Compound; Method; Remark; Result
β-Ga1.75Al0.25O3/β-AlGaO3 heterostructure grown on β-AlGaO3(001); a dielectric-dependent hybrid + SOC; this method failed a lab check: barrier for holes; valence-band offset (β-Ga1.75Al0.25O3 minus β-AlGaO3) 0.110 eV
β-Al1.5In0.5O3/β-Al0.25Ga1.75O3 on β-Ga2O3(001); a dielectric-dependent hybrid + SOC; this method failed a lab check: barrier for holes; valence-band offset (β-Al1.5In0.5O3 minus β-Al0.25Ga1.75O3) -0.291 eV
Ba0.5Ca0.5TiO3/SrHf0.25Ge0.75O3 on Ba0.5Ca0.5TiO3(001); a dielectric-dependent hybrid + SOC; -; "valence-band offset (Ba0.5Ca0.5TiO3 minus SrHf0.25Ge0.75O3) 0.257 eV; calculated band gap E_g of Ba0.5Ca0.5TiO3 3.390 eV; calculated band gap E_g of SrHf0.25Ge0.75O3 4.563 eV"
La0.5Y0.5Al0.25Sc0.75O3/KNb0.25Ta0.75O3 heterostructure grown on KNb0.25Ta0.75O3(001); a dielectric-dependent hybrid + SOC; -; "valence-band offset (La0.5Y0.5Al0.25Sc0.75O3 minus KNb0.25Ta0.75O3) -0.022 eV; calculated band gap E_g of La0.5Y0.5Al0.25Sc0.75O3 6.369 eV; calculated band gap E_g of KNb0.25Ta0.75O3 3.450 eV"